Calculated properties

CaVAs2O8 (space group C2/m) | DFT (PBEsol) | shear modulus (Hill average) 44.70 GPa | Young's modulus (Hill average) 109.2 GPa | largest spin moment on one atom 0.806 μB | Poisson's ratio (Hill average) 0.221 | longitudinal speed of sound in a polycrystal 5.582 km/s | transverse speed of sound in a polycrystal 3.340 km/s